an α-In2Se3-type monolayer of Al2O3, in a form that is polar, but stacked as AbBaC, on its own relaxed lattice by PBEsol (remark: not checked against measurements) => ΔE relative to the polar phase 7.09 meV per 5-atom cell